Simulation summary

## m-hafnium(IV) oxide, Br_{O} defect, 3-fold Hf-coordinated O site, mean distance 2.08 Å, total magnetic moment 0 μB for q = +5 and 1 μB for q = +4
DD-r2SCAN results
remark: it has rearranged away from the named sites; a lower electronic state was found; one charge is never the lowest (negative U); an unsure charge correction; such values missed their lab check
Eem for electron capture at q = +5 (vertical, if radiative): 3.75 eV